HSE06 with spin-orbit coupling where it matters, at 300 K run on zinc titanium nitride (ZnTiN2) in I-42d, carriers: electrons finished: m*_DOS,e (HSE06) = 0.68 mₑ
HSE06 with spin-orbit coupling where it matters, at 300 K run on FeSi2O6 in C2/c, carriers: electrons (remark: without spin-orbit coupling) finished: m*_DOS,e (HSE06) = 25.60 mₑ